Computed values

compound & case & functional & remark & result \\
\hline
hydroxylated α-quartz SiO2(0001) surface with a geminal silanol density of 9.7 OH/nm² & etch step (*O)2SiF2 + HF(g) → (*O)SiF3 + *OH (HF breaking the Si-O back bond, with a neighbouring group of the surface as the proton's relay), 1.44 nm² slab cell & RPBE//r²SCAN+rVV10 & not checked against measurements & E_ads of the reactant prior to reaction (more negative = stronger binding) -0.22 eV; reaction energy ΔE_r from the isolated reactants to the product 0.40 eV; reaction energy from the separated reactants to the product, at the best site found 0.10 eV \\
Si(001)-2×1, clean, simulated with four surface dimers per cell & reaction GeH4(g) → GeH3* + H* (dissociative adsorption) at the two atoms of one dimer (bare Si and bare Si), in-plane supercell area 1.18 nm² & RPBE//r²SCAN+rVV10 & not checked against measurements & adsorption energy before reaction, E(adsorbed) − E(separated) 0.09 eV; overall reaction energy, from the separated reactants to the product -1.78 eV \\